[PBEsol] (11-20)-oriented Ba2GaPt surface (R3m, #160), 6.7 Å thick film: surface energy = 0.60 J/m²
[SevenNet-l3i5 (machine-learned potential)] (110)-oriented L21 GaPd2Sc surface, 11.1 Å thick film: surface energy = 0.92 J/m²
[r2SCAN] (110)-oriented SnTi2V surface (P4/mmm, #123), 11.7 Å thick film (remark: doubtful: it includes the strain energy of another functional's geometry): surface energy = 1.66 J/m²
[MS-B86bl] (001)-oriented CIn2Ti4 surface (I41/amd, #141), 6.4 Å thick film (remark: doubtful: it includes the strain energy of another functional's geometry): surface energy = 1.15 J/m²